compound	symmetry	system	functional	remark	result
Fe2Co3Pt	P4/mmm	-	PBEsol+DMFT	-	largest lasting moment of a d shell in the paramagnet 2.441 μB; largest instantaneous moment of a d shell 2.703 μB
C1 Cr1 N1 Zr1(112̄0)	R3m	6.3 Å thick film	PBEsol+DMFT	not the ground state	largest lasting moment of a d shell in the paramagnet 1.466 μB; largest instantaneous moment of a d shell 2.320 μB
Ag1 Be1 O4 V1	I4̄	neutral Be interstitial (Beᵢ), 35 atoms/cell	PBEsol+DMFT	-	largest lasting moment of a d shell in the paramagnet 1.006 μB; largest instantaneous moment of a d shell 1.602 μB
Co1 Pd1	-	(0001)-oriented film, thickness ≈ 8 Å, indexed as {111} in the underlying cubic cell	PBEsol+DMFT	-	largest lasting moment of a d shell in the paramagnet 1.327 μB; largest instantaneous moment of a d shell 1.811 μB; mass enhancement of the quasiparticles 2.956
Hf2 N5 V1 Zr2	R3̄m	S substitutional on N (S_{N}) (next to 3 Hf and 3 Zr), substituted fraction x = 1/20	PBEsol+DMFT	-	largest lasting moment of a d shell in the paramagnet 2.161 μB; largest instantaneous moment of a d shell 2.542 μB
Al2 Mn1 O8 W1(100)	Cmmm	9.3 Å thick film	PBEsol+DMFT	-	largest lasting moment of a d shell in the paramagnet 3.932 μB; largest instantaneous moment of a d shell 4.021 μB
Bi1 Pd5 Se2	I4/mmm	atomically thin sheet, 2L	PBEsol+DMFT	-	largest lasting moment of a d shell in the paramagnet 0.039 μB; largest instantaneous moment of a d shell 0.775 μB; mass enhancement of the quasiparticles 1.053
Cr1 F6 Mg1 Rb1(112̄0)	P312	10.5 Å thick film	PBEsol+DMFT	-	largest lasting moment of a d shell in the paramagnet 2.930 μB; largest instantaneous moment of a d shell 3.011 μB